DFT results

formula; space group; case; functional; result
GeC7; #215; +1% biaxial strain parallel to (001); GFN1-xTB (tight binding); "hole mass (harmonic mean over directions) 0.461 m_e; energy relative to the unstrained cell 3.374 meV/atom; mean in-plane stress, positive in tension 7.488 GPa"
Cd2Sn2S2TeSe; Pmm2; -; MACE-MPA-0 (machine-learned potential); volume 25.9 Å³/atom